DFT results

Formula	Space group	System	Theory	Remark	Cell volume per atom [Å^3/atom]
Ag2Cu3Ir	#164	-	DFT-r2SCAN	-	14
Al2As3Ga2P	#25	-	DFT-r2SCAN	-	22
Na2Rh	Fm-3m	at 4 GPa	SCAN	doubtful	22
Cr7Ta	#139	-	DFT-r2SCAN	-	12
BaIO6RbSr	#146	-	r2SCAN+D3(BJ)	doubtful	18
AgAlCu	#69	-	optPBE-vdW	-	16
Hf8CuRuRh2	I4/mmm	-	DFT-PBEsol	-	18
tungsten triselenide (WSe3)	#204	-1% biaxial strain in the (001) plane	DFT-r2SCAN	-	22
CuGaTe4Zn2	#121	+0.8% biaxial strain in the (100) plane	DFT-HSE06	-	29
Pt2Si2TiZr	#115	-	MS1	-	18
In5NP3As	Imm2	-3% uniaxial strain along [100]	GFN1-xTB (tight binding)	-	24
F3RbTa	#221	-1.5% biaxial strain in the (001) plane	r2SCAN+SOC	-	16